First-principles data

Calculations on a Sr2Bi2O2Se3(001) slab [C2/m] (terminated by half a plane of Se, with Bi beneath, from the bulk band edges) with r²SCAN yield a valence band maximum below the vacuum level of 4.80 eV.
Calculations on Bi_Dy in DyBi2O4I [P4/mmm] (in the growth that favours it most) with r2SCAN with HSE06 band edges (remark: further charges may be stable) yield a formation energy at the VBM for charge state +2 of -0.19 eV, a formation energy at the VBM for charge state +1 of -0.08 eV and a formation energy at the VBM for charge state 0 of 0.08 eV.
With HSE, we obtain for the (010) surface of SrCa3IrO6 [C2] (ending in Ca2O2 over Ca, from the bulk band edges) a valence band maximum below the vacuum level of 4.32 eV.
With r2SCAN+rVV10 with HSE06 band edges, we obtain for V_Zr in Ba2ZrS4 [I4/mmm] (remark: The perfect crystal gains by a distortion that a defect or a carrier set off in another calculation, so it is probably unstable at 0 K, and these numbers are for the undistorted form) a charge-state transition level (0/2+) referenced to the VBM of 1.08 eV and a charge-state transition level (0/2+) under the CBM of 0.27 eV.
Calculations on V_Be in antifluorite Be2C with r2SCAN with HSE06 band edges yield a charge-state transition level (-/0) referenced to the VBM of 0.05 eV, a charge-state transition level (-/0) under the CBM of 1.86 eV, a charge-state transition level (2-/-) referenced to the VBM of 0.19 eV and a charge-state transition level (2-/-) under the CBM of 1.72 eV.
Calculations on V_Li in RbLiMoO4 [Cc] with r2SCAN with HSE06 band edges yield a number of singly occupied orbitals in the +1 charge state of 0.00, a number of singly occupied orbitals in the 0 charge state of 1 and a number of singly occupied orbitals in the -1 charge state of 0.00.
With r²SCAN, we obtain for a Ga4NbO8(010) slab [C2/m] (Ga4NbO8-terminated, with Ga4NbO8 beneath, from the bulk band edges) a valence band maximum below the vacuum level of 4.52 eV.
Calculations on V_Ta in Cu6TaNbSe8 [F-43m] with DD-RSH-CAM (remark: further charges may be stable) yield a charge-state transition level (-/0) referenced to the VBM of 1.61 eV, a charge-state transition level (-/0) under the CBM of 1.13 eV, a charge-state transition level (2-/-) referenced to the VBM of 2.10 eV and a charge-state transition level (2-/-) under the CBM of 0.63 eV.
Calculations on N diffusing interstitially in GaP (charge state -1) with r²SCAN yield a 3D migration barrier of 1.92 eV.
Calculations on a BS2(001) slab [P21/c] (BS2-terminated, with BS2 beneath) with r2SCAN+rVV10 yield a surface energy γ of 0.13 J/m2.
With HSE, we obtain for Al vacancy in ZnAl2O4 spinel [Fd-3m] a luminescence band width at 300 K for capture of an electron by the defect with charge -2 of 0.73 eV.
With HSE, we obtain for the (011) surface of MnTaO4 [P2/c] (ending in O over Mn, from the bulk band edges) a valence band maximum below the vacuum level of 6.76 eV.
With r²SCAN, we obtain for an Y6MgIn5(010) slab [Cmmm] (Y2In-terminated, with In beneath) an outward relaxation of surface In atoms relative to the slab center of 0.14 Å and an outward relaxation of surface Y atoms relative to the slab center of 0.05 Å.
With r2SCAN+rVV10 with HSE06 band edges, we obtain for N_Se in Ba2HfSe2S2 [I4/mmm] (in the growth that favours it most) (remark: further charges may be stable) a formation energy at the VBM for charge state 0 of 3.61 eV and a formation energy at the VBM for charge state -1 of 4.17 eV.
With r²SCAN, we obtain for Ni diffusing interstitially in rhombohedral LaAlO3 (charge state +1, unpaired electrons: 1) (remark: this method missed its lab check) a 3D migration barrier of 2.03 eV.
With RPA+ on r2SCAN's orbitals, we obtain for Si diffusing interstitially in polar orthorhombic HfO2 (charge state +4) (remark: this method missed its lab check) a migration barrier along [0 0 1] of 1.77 eV.